We ran TASK on r2SCAN+rVV10 geometries on 2H-phase MoTe2 (P63/mmc) with 1% S-for-Te substitution (dopant concentration 2.6×10²⁰ cm⁻³) (ordered uncharged dopants in a bulk layered crystal, r2SCAN+rVV10-optimized lattice of the undoped material, spin-orbit effects ignored) (remark: not checked against measurements) and found that its undoped-host energy of the K conduction-band valley measured from the conduction band minimum is 0.026 eV, its shift on doping of the K conduction valley relative to the conduction band minimum is -0.018 eV, its valence-band maximum minus the K valence-valley energy, undoped host is 0.038 eV and its doping-induced change in the depth of the K valence valley below the VBM is 0.015 eV.
When the 2H polytype of MoTe2 (P63/mmc) with selenium replacing 6.25% of the tellurium (1.6×10²¹ dopant atoms per cm³) (ordered uncharged dopants in a bulk layered crystal, r2SCAN+rVV10-optimized lattice of the undoped material, spin-orbit effects ignored) is calculated with TASK on r2SCAN+rVV10 geometries (remark: not checked against measurements), the undoped-host energy of the K conduction-band valley measured from the conduction band minimum is 0.027 eV, the valence-band maximum minus the K valence-valley energy, undoped host is 0.038 eV and the doping-induced change in the depth of the K valence valley below the VBM is 0.046 eV.
When 2H-phase MoTe2 (P63/mmc) with 1% I-for-Te substitution (dopant concentration 2.6×10²⁰ cm⁻³) (ordered uncharged dopants in a bulk layered crystal, r2SCAN+rVV10-optimized lattice of the undoped material, spin-orbit effects ignored) is calculated with LAK on r2SCAN+rVV10 geometries (remark: not checked against measurements), the undoped-host energy of the K conduction-band valley measured from the conduction band minimum is 0.171 eV, the shift on doping of the K conduction valley relative to the conduction band minimum is 0.007 eV, the valence-band maximum minus the K valence-valley energy, undoped host is 0.025 eV and the doping-induced change in the depth of the K valence valley below the VBM is -0.006 eV.
We ran LAK on r2SCAN+rVV10 geometries on 2H-phase MoTe2 (P63/mmc) with 2.08% O-for-Te substitution (dopant concentration 5.4×10²⁰ cm⁻³) (ordered uncharged dopants in a bulk layered crystal, r2SCAN+rVV10-optimized lattice of the undoped material, spin-orbit effects ignored) (remark: not checked against measurements) and found that its undoped-host energy of the K conduction-band valley measured from the conduction band minimum is 0.172 eV, its shift on doping of the K conduction valley relative to the conduction band minimum is -0.088 eV, its valence-band maximum minus the K valence-valley energy, undoped host is 0.025 eV and its doping-induced change in the depth of the K valence valley below the VBM is 0.096 eV.
When 2H-phase MoS2 (P63/mmc) with 2.08% Se-for-S substitution (dopant concentration 7.7×10²⁰ cm⁻³) (ordered uncharged dopants in a bulk layered crystal, r2SCAN+rVV10-optimized lattice of the undoped material, spin-orbit effects ignored) is calculated with LAK on r2SCAN+rVV10 geometries (remark: not checked against measurements), the undoped-host energy of the K conduction-band valley measured from the conduction band minimum is 0.039 eV and the shift on doping of the K conduction valley relative to the conduction band minimum is 0.021 eV.
We ran LAK on r2SCAN+rVV10 geometries on 2H-MoTe2 (P63/mmc) with Hf on 4.17% of the Mo sites (5.4×10²⁰ cm⁻³) (bulk layered crystal, periodic array of neutral dopants, at the undoped r2SCAN+rVV10 lattice, site symmetry mm2, no spin-orbit coupling) (remark: not checked against measurements; another form is close in energy, and other methods may prefer it) and found that its undoped-host energy of the K conduction-band valley measured from the conduction band minimum is 0.172 eV, its shift on doping of the K conduction valley relative to the conduction band minimum is 0.011 eV, its valence-band maximum minus the K valence-valley energy, undoped host is 0.025 eV and its doping-induced change in the depth of the K valence valley below the VBM is -0.041 eV.